Simulation summary

[HSE06 on r2SCAN geometries] InGaZnO4 in the amorphous state, O atom (bonded to 2 Ga and 1 Zn; to 1 In, 2 Ga and 1 Zn without the defect; 2.47 Å from the defect) at an O vacancy (charge +2; the missing O was bonded to 2 Ga and 1 Zn; nearest metals Ga at 2.3 Å, Zn at 2.4 Å, Ga at 2.4 Å, Ga at 3.1 Å and In at 3.5 Å) (remark: such values missed their lab check; a learned potential made the glass): quadrupole coupling C_Q of ¹⁷O = 4.38 MHz